First-principles data

We ran DFT (PBEsol) on cubic Ag2O [Pn-3m] and found that its elastic constant C44 is -2.33 GPa.
When Heusler LiAg2Sn [Fm-3m] is calculated with DFT (PBEsol), the elastic constant C44 is 46.91 GPa and the Poisson's ratio (Hill average) is 0.371.
We ran PET-OMAD-S (machine-learned potential) on In3As2Sb [P3m1] and found that its elastic constant C44 is 18.79 GPa, its Poisson's ratio (Hill average) is 0.301, its Vickers hardness (empirical estimate) is 3.283 GPa, its longitudinal speed of sound in a polycrystal is 3.683 km/s, its transverse speed of sound in a polycrystal is 1.966 km/s and its elastic Debye temperature is 209.7 K.
When YScN2 [I4_1/amd] is calculated with DFT (PBE), the elastic constant C44 is 107.2 GPa, the Poisson's ratio (Hill average) is 0.222, the longitudinal speed of sound in a polycrystal is 8.091 km/s, the transverse speed of sound in a polycrystal is 4.836 km/s and the elastic Debye temperature is 674.5 K.